Calculated properties

YMoB4 (space group Pbam) by HSE06 -> calculated least direct gap 0.63 eV, calculated band gap with spin-orbit coupling 0.51 eV, density 6.04 g/cm³, energy above competing phases -52 meV/atom [experimental value: band gap 0.28 eV (resistivity vs temperature)]
Ti3Sn2O10 (space group P42/mnm, No. 136) by G0W0 with the Bethe-Salpeter equation (from r²SCAN) -> calculated optical gap by G0W0 and the Bethe-Salpeter equation 3.28 eV, energy of the lowest direct exciton by G0W0 and the Bethe-Salpeter equation 3.28 eV, calculated binding energy of the exciton that the optical gap counts 0.38 eV
half-Heusler zirconium nickel tin (space group F-43m, No. 216), (210) slab, no spin by r²SCAN (remark: may be polar) -> surface energy 2.12 J/m²
Mn4Fe3Al (space group Immm) by r²SCAN -> largest atomic moment 3.41 μB, magnetisation 0.00 T, size of the spin polarisation at Fermi level 0.00 %
Ag2CdGeTeSe3 (space group Cm, No. 8) by HSE06 -> calculated least direct gap 0.69 eV
In3S4 (space group R-3m, No. 166) by r²SCAN+rVV10 -> shear modulus 21 GPa, Young's modulus 55 GPa
LaY3In4(AsO4)8 (space group I-42m, No. 121) by B3LYP -> calculated band gap with spin-orbit coupling 4.35 eV, density 5.17 g/cm³, energy above competing phases 54 meV/atom
TiGaSi (space group Cmcm, No. 63), face: (0 1 0), rich: Ga by r²SCAN -> surface energy of the lowest termination of (010) at the Ga-rich limit 1.13 J/m², work function of the lowest termination of (010) at the Ga-rich limit 3.99 eV
TlBiF4 (space group P21/m, No. 11) by r²SCAN+rVV10 -> bulk modulus 52 GPa
P4S5 (space group P21) by r²SCAN+rVV10 -> energy of formation -0.19 eV per atom [experimental value: formation enthalpy -72.8 kcal/mol (298 K)]
Al5O6(BO3) (space group Cmc21), (010) surface by r²SCAN -> ionization potential 7.48 eV
CdGa2SnO6 (space group R3, No. 146) by HSE06 -> calculated least direct gap 3.24 eV